Relaxed structures from a DFT study of MoF6 adsorbed on Si-terminated Mo3Si(110) precovered with 8.9 Si per nm²

They can include metastable forms and reference structures, such as a clean host or a free molecule. Learned potentials proposed many of the starting structures, and made any amorphous part.

A slab (F6Mo49Si36, net moment 0.5 μB), relaxed in rev-vdW-DF2 with the first 32 atoms held:
91
Lattice="11.9807 0 0 -3.9936 11.2955 0 0 0 25" pbc="T T F"
Si 5.99 0 6
Si 9.984 1.412 6
Si 1.997 2.824 6
Si 5.99 4.236 6
Si -1.997 5.648 6
Si 1.997 7.06 6
Si 5.99 8.472 6
Si -1.997 9.884 6
Mo 0.499 0.706 6.865
Mo 3.494 0.706 6.865
Mo -0.499 3.53 6.865
Mo 8.486 3.53 6.865
Mo 4.493 6.354 6.865
Mo 7.488 6.354 6.865
Mo 0.499 9.178 6.865
Mo 3.494 9.178 6.865
Mo 7.987 0.706 7.729
Mo 5.99 2.118 7.729
Mo 3.994 3.53 7.729
Mo 1.997 4.942 7.729
Mo 0 6.354 7.729
Mo -1.997 7.766 7.729
Mo 7.987 9.178 7.729
Mo 5.99 10.589 7.729
Mo 1.498 2.118 8.594
Mo 10.483 2.118 8.594
Mo 6.489 4.942 8.594
Mo 9.485 4.942 8.594
Mo 2.496 7.766 8.594
Mo 5.491 7.766 8.594
Mo -1.498 10.589 8.594
Mo 1.498 10.589 8.594
Si 4 1.404 9.439
Si 3.988 5.656 9.437
Si 7.983 7.061 9.439
Si 0.002 8.479 9.433
Si 3.991 9.878 9.431
Si -3.989 11.294 9.439
Si 7.997 2.825 9.459
Si -0.01 4.236 9.458
Mo 9.458 0.662 10.319
Mo 6.533 0.752 10.318
Mo 5.469 3.476 10.289
Mo 2.519 3.584 10.288
Mo 1.454 6.307 10.318
Mo -1.471 6.398 10.319
Mo -2.536 9.135 10.317
Mo 6.53 9.221 10.313
Mo 2.016 0.733 11.121
Mo 0.001 2.109 11.138
Mo 7.988 4.952 11.141
Mo 5.973 6.328 11.119
Mo 3.997 7.755 11.138
Mo -0.002 10.601 11.146
Mo 9.985 3.53 11.178
Mo 1.998 9.178 11.164
Mo 4.474 2.047 12.068
Mo 7.621 2.183 12.144
Mo 0.365 4.877 12.146
Mo 3.515 5.013 12.064
Mo 8.421 7.643 12.118
Mo -0.426 7.905 12.076
Mo 4.418 10.45 12.075
Mo 7.551 10.712 12.113
Si 2.09 2.951 12.741
Si 5.898 4.113 12.74
Si 6.07 0.127 12.777
Si 9.966 1.339 12.79
Si -1.981 5.721 12.792
Si 1.918 6.932 12.774
Si 6.076 8.559 12.763
Si -2.082 9.798 12.769
Si 0.884 0.931 13.635
Si 7.084 6.135 13.642
Si 3.321 0.445 13.654
Si -0.441 3.048 13.7
Si 8.424 4.013 13.698
Si 4.646 6.622 13.652
Si 3.262 8.8 13.657
Si 0.747 9.543 13.658
Si 8.046 0.695 14.296
Si -0.058 6.357 14.301
Si -2.069 7.787 14.295
Si 6.066 10.564 14.294
F 4.914 3.681 15.598
F 2.313 3.223 15.708
F 3.234 5.66 16.016
Mo 3.569 4.014 16.88
F 3.889 2.347 17.636
F 4.825 4.829 17.976
F 2.212 4.365 18.095

A slab (F6Mo49Si36, net moment 1.7 μB), relaxed in rev-vdW-DF2 with the first 32 atoms held:
91
Lattice="11.9807 0 0 -3.9936 11.2955 0 0 0 25" pbc="T T F"
Si 5.99 0 6
Si 9.984 1.412 6
Si 1.997 2.824 6
Si 5.99 4.236 6
Si -1.997 5.648 6
Si 1.997 7.06 6
Si 5.99 8.472 6
Si -1.997 9.884 6
Mo 0.499 0.706 6.865
Mo 3.494 0.706 6.865
Mo -0.499 3.53 6.865
Mo 8.486 3.53 6.865
Mo 4.493 6.354 6.865
Mo 7.488 6.354 6.865
Mo 0.499 9.178 6.865
Mo 3.494 9.178 6.865
Mo 7.987 0.706 7.729
Mo 5.99 2.118 7.729
Mo 3.994 3.53 7.729
Mo 1.997 4.942 7.729
Mo 0 6.354 7.729
Mo -1.997 7.766 7.729
Mo 7.987 9.178 7.729
Mo 5.99 10.589 7.729
Mo 1.498 2.118 8.594
Mo 10.483 2.118 8.594
Mo 6.489 4.942 8.594
Mo 9.485 4.942 8.594
Mo 2.496 7.766 8.594
Mo 5.491 7.766 8.594
Mo -1.498 10.589 8.594
Mo 1.498 10.589 8.594
Si 0.002 0.001 9.45
Si 4 1.398 9.444
Si -0.009 4.238 9.444
Si 3.992 5.647 9.432
Si 7.975 7.059 9.444
Si -0.008 8.48 9.429
Si 7.998 2.82 9.46
Si 3.992 9.878 9.451
Mo 9.461 0.653 10.325
Mo 6.55 0.751 10.324
Mo 5.487 3.458 10.295
Mo 2.521 3.579 10.287
Mo 1.454 6.307 10.306
Mo -1.485 6.403 10.317
Mo -2.562 9.152 10.322
Mo 6.525 9.233 10.315
Mo 2.007 0.722 11.142
Mo 0.02 2.124 11.126
Mo 9.988 3.549 11.146
Mo 5.966 6.315 11.125
Mo 3.984 7.741 11.129
Mo 1.99 9.161 11.149
Mo -0.005 10.596 11.148
Mo 7.98 4.932 11.154
Mo 4.462 2.052 12.072
Mo 0.359 4.89 12.12
Mo 3.51 5.016 12.061
Mo 8.426 7.624 12.117
Mo -0.419 7.904 12.069
Mo 4.417 10.429 12.124
Mo 7.663 2.145 12.261
Mo 7.519 10.719 12.252
Si 6.046 0.109 12.731
Si 10.061 1.459 12.716
Si 2.083 2.961 12.735
Si 5.887 4.112 12.745
Si 6.062 8.511 12.71
Si -1.972 5.712 12.792
Si 1.913 6.925 12.766
Si -2.082 9.779 12.78
Si 7.088 6.131 13.642
Si 3.235 8.789 13.646
Si 3.36 0.424 13.659
Si 0.937 0.934 13.679
Si -0.364 3.089 13.713
Si 8.437 4.039 13.728
Si 4.649 6.612 13.661
Si 0.748 9.543 13.661
Si 6.073 10.732 14.242
Si 8.185 0.781 14.251
Si -0.027 6.407 14.296
Si -2.078 7.787 14.28
F 6.16 9.903 15.731
F 7.394 0.618 15.752
F 3.659 9.363 16.442
F 9.73 0.907 17.077
Mo 4.644 10.705 17.305
F 5.608 9.704 18.539
F 7.406 0.014 18.558

A slab (F6Mo49Si36, net moment 0.5 μB), relaxed in rev-vdW-DF2 with the first 32 atoms held:
91
Lattice="11.9807 0 0 -3.9936 11.2955 0 0 0 25" pbc="T T F"
Si 5.99 0 6
Si 9.984 1.412 6
Si 1.997 2.824 6
Si 5.99 4.236 6
Si -1.997 5.648 6
Si 1.997 7.06 6
Si 5.99 8.472 6
Si -1.997 9.884 6
Mo 0.499 0.706 6.865
Mo 3.494 0.706 6.865
Mo -0.499 3.53 6.865
Mo 8.486 3.53 6.865
Mo 4.493 6.354 6.865
Mo 7.488 6.354 6.865
Mo 0.499 9.178 6.865
Mo 3.494 9.178 6.865
Mo 7.987 0.706 7.729
Mo 5.99 2.118 7.729
Mo 3.994 3.53 7.729
Mo 1.997 4.942 7.729
Mo 0 6.354 7.729
Mo -1.997 7.766 7.729
Mo 7.987 9.178 7.729
Mo 5.99 10.589 7.729
Mo 1.498 2.118 8.594
Mo 10.483 2.118 8.594
Mo 6.489 4.942 8.594
Mo 9.485 4.942 8.594
Mo 2.496 7.766 8.594
Mo 5.491 7.766 8.594
Mo -1.498 10.589 8.594
Mo 1.498 10.589 8.594
Si 3.999 1.404 9.439
Si 3.988 5.656 9.44
Si 7.983 7.061 9.439
Si 0.003 8.478 9.431
Si 3.991 9.877 9.431
Si -3.989 11.294 9.439
Si 7.997 2.826 9.458
Si -0.01 4.234 9.458
Mo 9.457 0.661 10.318
Mo 6.532 0.753 10.317
Mo 5.468 3.475 10.289
Mo 2.52 3.585 10.289
Mo 1.455 6.307 10.317
Mo -1.471 6.398 10.318
Mo -2.536 9.134 10.316
Mo 6.53 9.221 10.315
Mo 2.014 0.731 11.12
Mo -0.001 2.107 11.14
Mo 7.988 4.953 11.141
Mo 5.973 6.329 11.121
Mo 3.996 7.755 11.143
Mo -0.003 10.6 11.143
Mo 9.984 3.53 11.177
Mo 1.997 9.178 11.164
Mo 4.471 2.047 12.071
Mo 7.622 2.183 12.14
Mo 0.366 4.876 12.139
Mo 3.516 5.012 12.071
Mo 8.423 7.645 12.117
Mo -0.425 7.904 12.074
Mo 4.419 10.451 12.074
Mo 7.552 10.711 12.117
Si 2.083 2.944 12.736
Si 5.904 4.115 12.737
Si 6.07 0.129 12.776
Si 9.966 1.338 12.79
Si -1.978 5.721 12.79
Si 1.917 6.931 12.776
Si 6.076 8.559 12.767
Si -2.082 9.796 12.768
Si 0.888 0.932 13.64
Si 7.099 6.127 13.64
Si 3.325 0.433 13.652
Si -0.442 3.053 13.697
Si 8.431 4.007 13.697
Si 4.662 6.626 13.653
Si 3.253 8.809 13.656
Si 0.742 9.545 13.656
Si 8.04 0.706 14.297
Si -0.052 6.353 14.298
Si -2.063 7.785 14.295
Si 6.058 10.569 14.295
F 5.142 2.854 15.404
F 2.845 4.212 15.406
F 3.018 1.88 16.571
Mo 3.968 3.488 16.744
F 4.921 5.1 16.725
F 5.069 2.765 18.05
F 2.81 4.112 18.051

A slab (F6Mo49Si36, net moment 1.7 μB), relaxed in rev-vdW-DF2 with the first 32 atoms held:
91
Lattice="11.9807 0 0 -3.9936 11.2955 0 0 0 25" pbc="T T F"
Si 5.99 0 6
Si 9.984 1.412 6
Si 1.997 2.824 6
Si 5.99 4.236 6
Si -1.997 5.648 6
Si 1.997 7.06 6
Si 5.99 8.472 6
Si -1.997 9.884 6
Mo 0.499 0.706 6.865
Mo 3.494 0.706 6.865
Mo -0.499 3.53 6.865
Mo 8.486 3.53 6.865
Mo 4.493 6.354 6.865
Mo 7.488 6.354 6.865
Mo 0.499 9.178 6.865
Mo 3.494 9.178 6.865
Mo 7.987 0.706 7.729
Mo 5.99 2.118 7.729
Mo 3.994 3.53 7.729
Mo 1.997 4.942 7.729
Mo 0 6.354 7.729
Mo -1.997 7.766 7.729
Mo 7.987 9.178 7.729
Mo 5.99 10.589 7.729
Mo 1.498 2.118 8.594
Mo 10.483 2.118 8.594
Mo 6.489 4.942 8.594
Mo 9.485 4.942 8.594
Mo 2.496 7.766 8.594
Mo 5.491 7.766 8.594
Mo -1.498 10.589 8.594
Mo 1.498 10.589 8.594
Si 0.003 0.001 9.45
Si 4 1.398 9.444
Si -0.009 4.238 9.444
Si 3.992 5.646 9.433
Si 7.976 7.059 9.444
Si -0.008 8.48 9.429
Si 7.998 2.82 9.46
Si 3.992 9.878 9.45
Mo 9.461 0.654 10.325
Mo 6.549 0.751 10.324
Mo 5.487 3.458 10.295
Mo 2.521 3.579 10.287
Mo 1.454 6.307 10.306
Mo -1.485 6.403 10.317
Mo -2.562 9.152 10.322
Mo 6.525 9.234 10.315
Mo 2.008 0.723 11.142
Mo 0.02 2.124 11.126
Mo 9.988 3.549 11.146
Mo 5.966 6.315 11.125
Mo 3.984 7.741 11.129
Mo 1.99 9.161 11.149
Mo -0.006 10.596 11.148
Mo 7.98 4.932 11.154
Mo 4.462 2.052 12.072
Mo 0.359 4.89 12.12
Mo 3.51 5.016 12.061
Mo 8.426 7.624 12.117
Mo -0.42 7.904 12.069
Mo 4.417 10.429 12.123
Mo 7.663 2.144 12.261
Mo 7.519 10.719 12.252
Si 6.046 0.109 12.731
Si 10.061 1.458 12.716
Si 2.082 2.961 12.735
Si 5.887 4.112 12.745
Si 6.063 8.512 12.71
Si -1.972 5.712 12.792
Si 1.913 6.925 12.765
Si -2.081 9.78 12.78
Si 7.088 6.132 13.642
Si 3.237 8.787 13.646
Si 3.359 0.424 13.66
Si 0.936 0.936 13.679
Si -0.366 3.09 13.712
Si 8.437 4.039 13.728
Si 4.648 6.612 13.662
Si 0.749 9.541 13.661
Si 6.071 10.731 14.241
Si 8.183 0.779 14.251
Si -0.026 6.407 14.296
Si -2.078 7.787 14.28
F 6.154 9.9 15.729
F 7.39 0.61 15.751
F 3.655 9.355 16.444
F 9.723 0.9 17.079
Mo 4.64 10.696 17.307
F 5.606 9.697 18.541
F 7.403 0.003 18.562

A slab (F6Mo49Si36, net moment 0.5 μB), relaxed in rev-vdW-DF2 with the first 32 atoms held:
91
Lattice="11.9807 0 0 -3.9936 11.2955 0 0 0 25" pbc="T T F"
Si 5.99 0 6
Si 9.984 1.412 6
Si 1.997 2.824 6
Si 5.99 4.236 6
Si -1.997 5.648 6
Si 1.997 7.06 6
Si 5.99 8.472 6
Si -1.997 9.884 6
Mo 0.499 0.706 6.865
Mo 3.494 0.706 6.865
Mo -0.499 3.53 6.865
Mo 8.486 3.53 6.865
Mo 4.493 6.354 6.865
Mo 7.488 6.354 6.865
Mo 0.499 9.178 6.865
Mo 3.494 9.178 6.865
Mo 7.987 0.706 7.729
Mo 5.99 2.118 7.729
Mo 3.994 3.53 7.729
Mo 1.997 4.942 7.729
Mo 0 6.354 7.729
Mo -1.997 7.766 7.729
Mo 7.987 9.178 7.729
Mo 5.99 10.589 7.729
Mo 1.498 2.118 8.594
Mo 10.483 2.118 8.594
Mo 6.489 4.942 8.594
Mo 9.485 4.942 8.594
Mo 2.496 7.766 8.594
Mo 5.491 7.766 8.594
Mo -1.498 10.589 8.594
Mo 1.498 10.589 8.594
Si 4 1.404 9.439
Si 3.987 5.656 9.437
Si 7.983 7.061 9.439
Si 0.003 8.479 9.433
Si 3.991 9.878 9.431
Si -3.989 11.294 9.439
Si 7.997 2.825 9.459
Si -0.01 4.236 9.458
Mo 9.458 0.662 10.319
Mo 6.533 0.752 10.318
Mo 5.469 3.476 10.289
Mo 2.518 3.584 10.287
Mo 1.454 6.307 10.318
Mo -1.471 6.398 10.319
Mo -2.536 9.134 10.317
Mo 6.531 9.221 10.313
Mo 2.016 0.733 11.121
Mo 0.001 2.109 11.138
Mo 7.988 4.952 11.141
Mo 5.973 6.328 11.119
Mo 3.997 7.755 11.138
Mo -0.002 10.601 11.145
Mo 9.985 3.53 11.178
Mo 1.998 9.178 11.164
Mo 4.474 2.047 12.068
Mo 7.621 2.184 12.143
Mo 0.365 4.877 12.145
Mo 3.515 5.013 12.064
Mo 8.421 7.643 12.118
Mo -0.426 7.905 12.076
Mo 4.417 10.45 12.075
Mo 7.551 10.712 12.114
Si 2.09 2.951 12.741
Si 5.898 4.113 12.739
Si 6.07 0.127 12.777
Si 9.966 1.34 12.79
Si -1.98 5.721 12.792
Si 1.918 6.932 12.775
Si 6.076 8.559 12.763
Si -2.082 9.798 12.768
Si 0.885 0.93 13.636
Si 7.084 6.135 13.642
Si 3.321 0.445 13.654
Si -0.44 3.048 13.699
Si 8.423 4.014 13.698
Si 4.646 6.621 13.653
Si 3.264 8.799 13.658
Si 0.747 9.543 13.658
Si 8.046 0.696 14.297
Si -0.058 6.358 14.301
Si -2.069 7.787 14.295
Si 6.066 10.564 14.294
F 4.951 3.627 15.576
F 2.343 3.206 15.706
F 3.301 5.625 16.032
Mo 3.622 3.965 16.874
F 3.927 2.284 17.605
F 4.901 4.749 17.966
F 2.284 4.32 18.109
